Simulation summary

binary-encounter-Bethe (BEB) theory on Hartree-Fock orbitals with an ωB97M-V threshold predicts that gaseous NiMe (name: methylnickel) (remark: not checked against measurements; Hartree-Fock's electronic state may differ from DFT's) has a Maxwellian electron-impact ionization rate coefficient at Te = 2 eV of 3.9e-16 m³/s, a Maxwellian electron-impact ionization rate coefficient at Te = 3 eV of 2.3e-15 m³/s, a Maxwellian electron-impact ionization rate coefficient at Te = 5 eV of 1.2e-14 m³/s and a Maxwellian electron-impact ionization rate coefficient at Te = 10 eV of 5e-14 m³/s. r2SCAN+rVV10 gives the reaction NH3(g) → NH2* + H* (dissociative adsorption; NH2 goes to the Si atom and H to the C atom) at an atom of a step's edge and a top atom bonded to it (bare C and bare Si) on 4H-SiC(0001) with bilayer-height steps and H termination away from the reaction site (surface cell area 2.62 nm²) (remark: not checked against measurements) a binding energy before reaction (negative if bound) of -1.87 eV and an energy of reaction, from isolated reactants to product of -3.56 eV. r2SCAN-D4//ωB97X-D3(BJ) predicts that the gas-phase dissociation CF2CFCF2 → CF2=C=CF2 + F (parent molecule: pentafluoroallyl radical) (remark: not checked against measurements) has a ΔE_diss(0 K) of 2.93 eV. r2SCAN+rVV10 predicts that the reaction Si-CH3 + H2O → Si-OH + CH4 of one molecule with one Si-CH3 bond in Si22C22O33H66 model of organosilicate glass (SiCOH) with a methyl-to-silicon ratio of 1 (at the bond with the lowest-energy activated complex found) (remark: barely checked against measurements; the glass is a bond-switching model; probably about 0.2 eV too low, to judge by coupled cluster on molecules) has an activation energy relative to the molecule's lowest-energy state next to the bond of 1.92 eV. r2SCAN-D4/SMD//B3LYP-D4 predicts that the aqueous cleavage of the Al-N bond of Al(OH)2(H2O)-NHAl(OH)2(H2O) (a cluster model of AlN) by H2O2 (keeping its O-O bond) (pathway with the entering group first bound to the metal, at 1 M etchant with 3 more explicit waters) (remark: this method missed its lab check; includes the metal's uptake of water; the metal may hold too few waters; forms with a further bridge, which can be much lower, were left out) has a free energy of the pre-reaction complex with respect to the isolated reactants at 25 °C of -15.8 kJ mol⁻¹, a relative Gibbs energy of TS1 (Al-O formation, 25 °C, separated reactants taken as zero) of 5.3 kJ mol⁻¹, a relative free energy ΔG of IM1 at 25 °C (bond still intact, new ligand other than water at the metal centre, separated reactants taken as zero) of -6.1 kJ mol⁻¹, a G_rel of the 2nd TS (2 H transfers, T = 25 °C, zero at isolated reactants) of -5.3 kJ mol⁻¹, a G(INT2) − G(separated reactants) at 25 °C (bond intact, new non-aqua ligand on the metal) of -4.3 kJ mol⁻¹ and a free energy of the third transition state (Al-N bond breaking with hydrogen transfer) with respect to the isolated reactants at 25 °C of 42.3 kJ mol⁻¹. rev-vdW-DF2 predicts that the splitting of surface-bound SiI2N(C(CH3)(NCH3))(CH3) into surface-bound SiIN(C(CH3)(NCH3))(CH3) and one I adatom on the NiSi2(111) slab terminated by silicon (remark: not checked against measurements) has a reaction energy E_rxn, non-interacting separate adsorbates of -0.39 eV. rev-vdW-DF2 gives CH3CHNCH3(a) → CH3CNCH3(a) + H(a) on RhAl(110)-Al/Rh (remark: not checked against measurements) a reaction energy E_rxn, non-interacting separate adsorbates of -0.47 eV. r2SCAN on r2SCAN+rVV10 geometries predicts that one N2 molecule in amorphous Si4O5N2 (at one cell's lowest site, centred 2.83 Å from the nearest atom of the undisturbed glass, closest contact N to O 2.75 Å) (remark: not checked against measurements; a learned potential made the glass) has a dissolution energy (referenced to the free gas, negative if favorable) of 0.18 eV. r2SCAN+rVV10 predicts that a neutral Be atom on Ga's site in H-covered 2×2 GaN(0001) with adsorbed N adatoms (surface cell area 1.05 nm²) (remark: the polar slab has an unscreened field) has a mean length of the Be atom's bonds to the host (in the top atomic layer (a covered site)) of 1.69 Å and a mean length of the Be atom's bonds to the host (in the fifth atomic layer) of 1.81 Å. PBEsol gives wurtzite-structure GaN containing 8.33 at.% lithium and 16.7 at.% silicon relative to total cations (no applied stress, one SQS realization with cell contents Ga36Si8Li4N48) (remark: not checked against measurements) an open-circuit longitudinal sound velocity along the c axis of 8.24 km/s. transition-state theory on RPBE with r2SCAN+rVV10's prefactor gives a single S adatom on bare TiN(100) (remark: the same calculation in r2SCAN+rVV10 missed its lab check on barriers; the program warned about an electronic state) a rate constant k_hop(25 °C) per path, easiest direction of 660000 s⁻¹, a rate constant k_hop(100 °C) per path, easiest direction of 1.3e+07 s⁻¹, a rate constant k_hop(250 °C) per path, easiest direction of 4e+08 s⁻¹ and a rate constant k_hop(400 °C) per path, easiest direction of 2.7e+09 s⁻¹. PBEsol gives vacancy-compensated Y-doped Pca2₁ Hf0.5Zr0.5O2, Y on 6.25% of cation sites and vacancies on 1.56% of O sites (polar-phase (111) in-plane lattice, ε∥ = +1%, this phase in its lowest-energy epitaxial orientation, single quasirandom Hf15Zr15Y2O63 supercell) (remark: not checked against measurements) a smallest of the three pseudocubic lattice parameters of 5.071 Å, a pseudocubic lattice parameter bpc, with apc ≤ bpc ≤ cpc of 5.105 Å and a longest edge of the pseudocubic cell of 5.270 Å. r2SCAN with HSE06 band edges gives an arsenic substitutional on aluminum (As_Al) in w-AlN (dopant-favourable growth limit, (Δμ_As, Δμ_Al) = (0, -2.23) eV with respect to the elements) (remark: an unsure finite-size correction; not checked against measurements) a formation energy at the VBM for charge state -3 of 19.35 eV and a formation energy at the VBM for charge state -4 of 25.00 eV. HSE06 predicts that a nitrogen interstitial (N_i) in wurtzite ZnO (most stable configuration on the diffusion path) (remark: a rival form or path lies close; the supercell may bias an open shell's anisotropy; not checked against measurements) has a minimum eigenvalue of the elastic dipole tensor P(q = +1), electron chemical potential at the VBM (positive for a defect that expands the host) of 12.3 eV, a P2 (principal elastic dipole components ordered P1 ≤ P2 ≤ P3, positive = expansive), q = +1, EF = E_VBM of 13.0 eV and a largest principal elastic dipole component, q = +1, Fermi level referenced to and set at the VBM (positive sign for lattice dilation) of 15.8 eV. RPBE-D3//r2SCAN+rVV10 gives TaCl5 adsorbed on Si(110), with one H on each top Si atom (coverage 0.80 per nm², intact) (remark: not checked against measurements) a binding energy to the surface (negative if bound) of -0.46 eV. ωB97M-V//ωB97X-D3(BJ) gives the gas-phase dissociative ionization e⁻ + SnMe3(NCO) → SnMe2(NCO) + CH3⁺ + 2 e⁻ (remark: not checked against measurements) an Eth (thermochemical, 0 K) of 12.70 eV.